Within DD-r2SCAN, a N–Sc defect pair (N_i–Sc_Ga) in wurtzite GaN (energetically preferred configuration in each charge state) (remark: not checked against measurements) is found to have a V_rel (q = -1, E_F = VBM) of 16.4 Å^3, a defect relaxation volume in charge state -1 at E_F = E_CBM of 10.4 Å^3, a ∂E^f/∂ε_biax, (001) plane, tensile ε > 0, q = -1, E_F = VBM of -402 meV/%, a rate of change of the formation energy with uniaxial-stress tensile strain along [100], q = -1, Fermi energy at the valence band edge, lowest value over orientations of -208 meV/% and a max. dE_f/dε over orientations (uniaxial stress ∥ [100], tensile ε > 0, q = -1, E_F = E_VBM) of -77 meV/%.
N on C's site next to N on C's site in 4H-SiC in P63mc (in its lowest form at each charge) was studied in r2SCAN meta-GGA (remark: not checked against measurements), where its V_rel (q = 0) equals -0.7 Å^3, its rate of change of formation energy with (001) in-plane biaxial tensile strain at charge 0 equals -60 meV/%, its dE_f/dε for uniaxial stress ∥ [100] (ε > 0 in tension, q = 0, min. over orientations) equals -61 meV/% and its highest slope of formation energy vs. tensile strain among defect orientations, uniaxial stress along [100], charge 0 equals 50 meV/%.